r2SCAN predicts that rhombohedral Zr<sub>2</sub>SnSrO<sub>6</sub> (space group No. 146) (external pressure of 8 GPa) has a m<sub>e</sub>* of 0.75 m_0. TPSS gives cubic perovskite CaRbH<sub>3</sub> a m<sub>e</sub>* of 0.51 m_0. r2SCAN predicts that rhombohedral GaBiCl<sub>6</sub> (space group No. 148) has a m<sub>e</sub>* of 0.87 m_0. r2SCAN predicts that cubic Cs<sub>3</sub>SO<sub>4</sub>H (space group No. 215) (under uniaxial strain of -1% in the [111] direction) has a m<sub>e</sub>* of 0.53 m_0.